Calculated properties

formula  case  method  remark  mean bond length of NH2 bound to 1 cation (at the surface) [Å]  mean Bader charge of NH2 bound to 1 cation (at the surface) [e]  mean bond length of NH3 bound to 1 cation (at the surface) [Å]  mean Bader charge of NH3 bound to 1 cation (at the surface) [e]  mean bond length of O bound to 2 cations (at the surface) [Å]  mean Bader charge of O bound to 2 cations (at the surface) [e]
a free-standing (010) film of 6 cation layers cut from polar orthorhombic (Pca21) ZrO2  polar axis c, with 2 NH3 taken up on each face per 27 Å² cell  r2SCAN+rVV10  not checked against measurements  2.17  -0.62  2.37  0.04  2.04  -1.27